DFT results

compound & method & remark & result \\
\hline
a single Mn adatom at an A step (with a square microfacet) of Al(111) & transition-state theory on RPBE with r²SCAN+rVV10's prefactor & the same calculation in r2SCAN+rVV10 missed its lab check on barriers; the adatom is metastable, as it's lower once it enters or rearranges the surface; the prefactor is assumed, and may be tenfold off; only a scale, as the barrier is under 3 kT & exchange rate per path for step descent at 25 °C 2.1e+12 s⁻¹; exchange rate per path for step descent at 100 °C 2.1e+12 s⁻¹; exchange rate per path for step descent at 250 °C 2.1e+12 s⁻¹; exchange rate per path for step descent at 400 °C 2.1e+12 s⁻¹ \\
Pd monomer at an A step (square microfacet) on Au(111) & transition-state theory on r²SCAN+rVV10 & this method missed its lab check on barriers; the prefactor is assumed, and may be tenfold off & exchange rate per path for step descent at 25 °C 1.9e+09 s⁻¹; exchange rate per path for step descent at 100 °C 7.3e+09 s⁻¹; exchange rate per path for step descent at 250 °C 3.3e+10 s⁻¹ \\
single Co atom adsorbed at the B step edge (triangular microfacet) of Ni(111) & transition-state theory on r²SCAN+rVV10 with RPBE's prefactor & this method missed its lab check on barriers; the adatom is metastable, as it's lower once it enters or rearranges the surface; the prefactor is assumed, and may be tenfold off & exchange rate per path for step descent at 25 °C 1.2e+07 s⁻¹; exchange rate per path for step descent at 100 °C 1.4e+08 s⁻¹; exchange rate per path for step descent at 250 °C 2.3e+09 s⁻¹; exchange rate per path for step descent at 400 °C 1.1e+10 s⁻¹ \\
a single Sn adatom at a B step (with a triangular microfacet) of Ru(0001) & transition-state theory on PBEsol & the same calculation in r2SCAN+rVV10 missed its lab check on barriers; the prefactor is assumed, and may be tenfold off & exchange rate per path for step descent at 25 °C 0.0031 s⁻¹; exchange rate per path for step descent at 100 °C 2.8 s⁻¹; exchange rate per path for step descent at 250 °C 6300 s⁻¹; exchange rate per path for step descent at 400 °C 460000 s⁻¹ \\